Calculations on cubic K3S4SnTl [P-43n] with r2SCAN+rVV10 yield a formation energy of -1.04 eV/atom.